First-principles data

monoclinic hafnium dioxide, W-H pair (W_Hf–Hᵢ), net spin moment: 2 μB for charge -1, 1 μB for charge -2, metastable defect configuration for charge -2
functional: hybrid DFT (HSE06)
remark: from an extrapolated curve; such barriers missed their lab check, and real ones can be far lower
classical capture barrier from the configuration-coordinate curves (electron capture at charge -1): 0.21 eV
Marcus capture barrier (electron capture at charge -1): 0.22 eV

Si (elemental silicon), C-F pair (C_Si–Fᵢ), μ_tot(q = +1) = 0 μB, μ_tot(q = 0) = 1 μB
functional: hybrid DFT (HSE06)
remark: one charge is never the lowest (negative U); from an extrapolated curve; such barriers missed their lab check, and real ones can be far lower
classical capture barrier from the configuration-coordinate curves (electron capture at charge +1): 0.00 eV
classical capture barrier from the configuration-coordinate curves (hole capture at charge 0): 0.56 eV

InGaZnO₄ (indium gallium zinc oxide) (P2/m, #10), Hf-F pair (Hf_In–Fᵢ), ordered cation arrangement, at the In site with 6 O nearest neighbours, mean distance 2.19 Å, net magnetization 0 μB in charge state +2 and 1 μB in charge state +1
functional: DFT (r2SCAN)
remark: the same atoms are lower as another defect; a lower electronic state was found; one charge would lose its carrier to a band; one vibration describes it poorly; such barriers missed their lab check, and real ones can be far lower
classical capture barrier from the configuration-coordinate curves (hole capture at charge +1): 1.13 eV

zinc-blende ZnS (F-43m, #216), P at the S position (P_S), μ_tot(q = 0) = 1 μB, μ_tot(q = -1) = 0 μB
functional: DFT (r2SCAN)
remark: such barriers missed their lab check, and real ones can be far lower
classical capture barrier from the configuration-coordinate curves (electron capture at charge 0): 2.03 eV

β-trisilicon tetranitride (P6₃/m, #176), C-C pair (C_Si–C_Si), net spin moment: 0 μB for charge 0, 1 μB for charge -1, metastable defect configuration for charge 0
functional: hybrid DFT (HSE06)
remark: one charge is never the lowest (negative U); the pair isn't bound at some charges; such barriers missed their lab check, and real ones can be far lower
classical capture barrier from the configuration-coordinate curves (electron capture at charge 0): 1.79 eV
Marcus capture barrier (electron capture at charge 0): 1.06 eV
classical capture barrier from the configuration-coordinate curves (hole capture at charge -1): 1.22 eV
Marcus capture barrier (hole capture at charge -1): 1.21 eV

ZnO (zinc(II) oxide), N-vacancy pair (N_O–V_Zn), net spin moment: 0 μB for charge +3, 1 μB for charge +2, metastable defect configuration for charge +2
functional: hybrid DFT (HSE06)
remark: it has rearranged away from the named sites; the same atoms are lower as another defect; one charge is never the lowest (negative U); such barriers missed their lab check, and real ones can be far lower
classical capture barrier from the configuration-coordinate curves (hole capture at charge +2): 0.00 eV

sapphire (aluminium oxide), C-vacancy pair (C_Al–V_O), μ_tot(q = 0) = 1 μB, μ_tot(q = -1) = 2 μB
functional: DFT (r2SCAN)
remark: it has rearranged away from the named sites; one charge is never the lowest (negative U); the same atoms are lower as another defect; a lower electronic state was found; the carrier changes its orbital on the way; one vibration describes it poorly; from an extrapolated curve; such barriers missed their lab check, and real ones can be far lower
classical capture barrier from the configuration-coordinate curves (electron capture at charge 0): 0.03 eV

alpha-quartz silicon dioxide (P3₂21, #154), C-Cu pair (C_O–Cuᵢ), net spin moment: 0 μB for charge +3, 1 μB for charge +2, metastable defect configuration for charge +2
functional: DD-r2SCAN
remark: the same atoms are lower as another defect; a lower electronic state was found; the pair isn't bound at some charges; an unsure charge correction; one vibration describes it poorly; such barriers missed their lab check, and real ones can be far lower
classical capture barrier from the configuration-coordinate curves (hole capture at charge +2): 0.30 eV
Marcus capture barrier (hole capture at charge +2): 0.11 eV

cubic boron nitride, Fe at the B position (Fe_B), net spin moment: 0 μB for charge +1, 1 μB for charge 0, metastable defect configuration for charge 0
functional: hybrid DFT (HSE06)
remark: a lower electronic state was found; such barriers missed their lab check, and real ones can be far lower
classical capture barrier from the configuration-coordinate curves (hole capture at charge 0): 0.93 eV
Marcus capture barrier (hole capture at charge 0): 0.82 eV

HfZrO₄ (hafnium zirconate) (Pc, #7), Sr at the Hf position (Sr_Hf), μ_tot(q = -1) = 1 μB, μ_tot(q = -2) = 0 μB
functional: HISS
remark: one charge is never the lowest (negative U); the host also self-traps holes; such barriers missed their lab check, and real ones can be far lower
classical capture barrier from the configuration-coordinate curves (hole capture at charge -2): 0.00 eV
Marcus capture barrier (hole capture at charge -2): 0.00 eV

tetragonal SrTiO3 (I4/mcm), Cr on Ti's site, net spin 0 μB at charge +2 and 1 μB at charge +1
functional: DD-r2SCAN
remark: the same atoms are lower as another defect; a lower electronic state was found; depends on the cell's size; may include a distortion of the host itself; such barriers missed their lab check, and real ones can be far lower
classical capture barrier from the configuration-coordinate curves (electron capture at charge +2): 1.14 eV
Marcus capture barrier (electron capture at charge +2): 1.14 eV
classical capture barrier from the configuration-coordinate curves (hole capture at charge +1): 0.02 eV
Marcus capture barrier (hole capture at charge +1): 0.02 eV

4H-carborundum (P6₃mc, #186), O-Sc pair (O_C–Sc_Si), C_h–Si_k site pair, total magnetization 0 μ_B (q = +1) and 1 μ_B (q = 0)
functional: DD-r2SCAN
remark: the carrier changes its orbital on the way; from an extrapolated curve; such barriers missed their lab check, and real ones can be far lower
classical capture barrier from the configuration-coordinate curves (electron capture at charge +1): 0.01 eV
Marcus capture barrier (electron capture at charge +1): 0.01 eV
Marcus capture barrier (hole capture at charge 0): 0.48 eV

cubic boron monoarsenide, Fe at the B position (Fe_B), μ_tot(q = 0) = 5 μB, μ_tot(q = -1) = 4 μB
functional: HISS
remark: the spin is unsure; such barriers missed their lab check, and real ones can be far lower
classical capture barrier from the configuration-coordinate curves (hole capture at charge -1): 1.48 eV
Marcus capture barrier (hole capture at charge -1): 1.64 eV

GaN (gallium(III) nitride), S-vacancy pair (S_N–V_Ga), μ_tot(q = -1) = 1 μB, μ_tot(q = -2) = 0 μB
functional: DFT (r2SCAN)
remark: from an extrapolated curve; such barriers missed their lab check, and real ones can be far lower
classical capture barrier from the configuration-coordinate curves (hole capture at charge -2): 1.40 eV

anatase (titania), vanadium at the Ti position, μ_tot(q = +1) = 0 μB, μ_tot(q = 0) = 1 μB
functional: hybrid DFT (HSE06)
remark: the carrier changes its orbital on the way; from an extrapolated curve; such barriers missed their lab check, and real ones can be far lower
classical capture barrier from the configuration-coordinate curves (electron capture at charge +1): 0.05 eV

AlN (aluminium nitride), vacancy-vacancy pair (V_Al–V_N), μ_tot(q = 0) = 0 μB, μ_tot(q = -1) = 1 μB
functional: hybrid DFT (HSE06)
remark: a lower electronic state was found; such barriers missed their lab check, and real ones can be far lower
classical capture barrier from the configuration-coordinate curves (electron capture at charge 0): 0.82 eV
Marcus capture barrier (electron capture at charge 0): 0.66 eV

sinoite (disilicon dinitride oxide), O-on-N antisite defect (O_N), μ_tot(q = +1) = 0 μB, μ_tot(q = 0) = 1 μB
functional: HISS
remark: one charge is never the lowest (negative U); one vibration describes it poorly; from an extrapolated curve; such barriers missed their lab check, and real ones can be far lower
classical capture barrier from the configuration-coordinate curves (electron capture at charge +1): 0.26 eV
Marcus capture barrier (electron capture at charge +1): 0.08 eV
Marcus capture barrier (hole capture at charge 0): 0.32 eV

cubic yttrium(III) oxide, Cl at the O position (Cl_O), μ_tot(q = +1) = 0 μB, μ_tot(q = 0) = 1 μB
functional: HISS
remark: from an extrapolated curve; such barriers missed their lab check, and real ones can be far lower
classical capture barrier from the configuration-coordinate curves (electron capture at charge +1): 0.04 eV
Marcus capture barrier (electron capture at charge +1): 0.05 eV

monoclinic gallia, N-vacancy pair (N_O–V_O), on O bonded to 3 Ga at 1.91 Å on average and O bonded to 4 Ga at 2.01 Å on average, magnetization 0 μB per cell at charge +1 and 1 μB per cell at charge 0, not the lowest-energy form at charge +1
functional: DFT (r2SCAN)
remark: one charge is never the lowest (negative U); one vibration describes it poorly; from an extrapolated curve; such barriers missed their lab check, and real ones can be far lower
classical capture barrier from the configuration-coordinate curves (electron capture at charge +1): 0.44 eV
Marcus capture barrier (electron capture at charge +1): 0.30 eV

m-zirconium oxide, Sr at the Zr position (Sr_Zr), net spin moment: 2 μB for charge +2, 1 μB for charge +1, metastable defect configuration for charge +1
functional: hybrid DFT (HSE06)
remark: the same atoms are lower as another defect; from an extrapolated curve; such barriers missed their lab check, and real ones can be far lower
classical capture barrier from the configuration-coordinate curves (electron capture at charge +2): 2.09 eV

bixbyite In2O3 (Ia-3), Ti on In's site next to a vacancy of O, on the In site with 6 O neighbours at a mean 2.19 Å, net spin 1 μB at charge +2 and 0 μB at charge +1, in a metastable form at charge +1
functional: HISS
remark: a lower state was found; one charge is never the lowest (negative U); the pair isn't bound at some charges; from an extrapolated curve; such barriers missed their lab check, and real ones can be far lower
classical capture barrier from the configuration-coordinate curves (electron capture at charge +2): 0.03 eV
Marcus capture barrier (electron capture at charge +2): 0.05 eV

hexagonal La2O3 (P-3m1), Co on La's site, net spin 5 μB at charge +1 and 4 μB at charge 0
functional: HISS
remark: the host also self-traps holes; such barriers missed their lab check, and real ones can be far lower
classical capture barrier from the configuration-coordinate curves (hole capture at charge 0): 0.00 eV
Marcus capture barrier (hole capture at charge 0): 0.00 eV

zinc-blende AlAs (F-43m), vacancy of As, net spin 0 μB at charge +3 and 1 μB at charge +2
functional: DFT (r2SCAN)
remark: one charge is never the lowest (negative U); such barriers missed their lab check, and real ones can be far lower
classical capture barrier from the configuration-coordinate curves (hole capture at charge +2): 0.08 eV
Marcus capture barrier (hole capture at charge +2): 0.07 eV